Calculated properties

Within r²SCAN+rVV10, Sb substituting for Se (site 1 of 3) in W2SSe3 (Pmm2) (1 in 12) is found to have a net magnetic moment of the simulation cell (spin only) of 0.938 Bohr magnetons and a largest single-site spin moment (m$_{max}$) of 0.137 Bohr magnetons.
Sr$_2$CaLaIr intermetallic (P4/mmm) was studied in DFT-PBEsol, where its average DOS within approximately ±0.4 eV of the Fermi level equals 0.771 states/eV per atom.
Within r²SCAN+SOC, Ge substituting for Al in PdNi4AlP (P4/mmm) (1 in 4) is found to have an average DOS within approximately ±0.4 eV of the Fermi level of 0.332 states/eV per atom.
Within DFT-HSE06, a (001) thin film of CaPtH₄ (about 10 Å thick (on the ordered crystal's own axes)) is found to have an ionization potential (IP) of 6.77 eV.
Within rVV10, a V$_{Zn}$[0] center (3-fold site) in GeN$_4$SiZn$_2$ (Pm) (32-atom supercell) is found to have a computed max. energy gap near E$_F$ of 1.101 eV and a computed energy gap between occupied and unoccupied states of 0.022 eV.
Within HISS, the BiIO$_2$Ra(100) surface (Cmcm) (12.3 Å thick film) is found to have a computed VBM–CBM gap of 2.73 eV.
Within DFT-r2SCAN, the indium gallium aluminum arsenide InGa$_4$Al$_3$As$_8$ (Pm) is found to have a computed max. energy gap near E$_F$ of 1.111 eV and a computed energy gap between occupied and unoccupied states of 1.111 eV.
An Al$_{Zn}$[0] center in WZnAl$_2$ intermetallic (I$\bar{4}$m2) (36-atom supercell) was studied in DFT-r2SCAN, where its average DOS within approximately ±0.4 eV of the Fermi level equals 0.135 states/eV per atom.